Calculated properties

According to r2SCAN, TiNbVZn [P4mm] has a wavelength (dip in reflectance) of 550 nm and a reflectance (dip in reflectance) of 51 %.

According to r2SCAN, Y2RuAl4Ge2 [I4/mmm] has a wavelength (dip in reflectance) of 490 nm and a reflectance (dip in reflectance) of 41 %.

According to r2SCAN, Ag3Zn2Al [P4/mmm] has a wavelength (dip in reflectance) of 710 nm and a reflectance (dip in reflectance) of 60 %.

At the r2SCAN level, Mg4PtAg3 [P4/mmm] shows a wavelength (dip in reflectance) of 510 nm and a reflectance (dip in reflectance) of 68 %.

At the r2SCAN level, HfIrPdAl [F-43m] shows a wavelength (dip in reflectance) of 490 nm and a reflectance (dip in reflectance) of 32 %.

According to r2SCAN, BaZnSi [P63/mmc] has a wavelength (dip in reflectance) of 550 nm and a reflectance (dip in reflectance) of 32 %.

At the r2SCAN level, Ti2Mn2Sn [Cmmm] shows a wavelength (dip in reflectance) of 600 nm and a reflectance (dip in reflectance) of 49 %.

At the r2SCAN+rVV10 level, CaY2Bi2 [P4/mbm] shows a wavelength (dip in reflectance) of 510 nm and a reflectance (dip in reflectance) of 35 %.

According to r2SCAN, HfNi2Si3 [I4/mmm] has a wavelength (dip in reflectance) of 450 nm and a reflectance (dip in reflectance) of 47 %.

According to r2SCAN, BaGdO3 [R-3c] has a wavelength (dip in reflectance) of 490 nm and a reflectance (dip in reflectance) of 0.0 %.

According to r2SCAN, FeCo5 [Cmmm] has a wavelength (dip in reflectance) of 440 nm and a reflectance (dip in reflectance) of 55 %.

At the r2SCAN level, Ca4Au3Sn [R-3m] shows a wavelength (dip in reflectance) of 390 nm and a reflectance (dip in reflectance) of 29 %.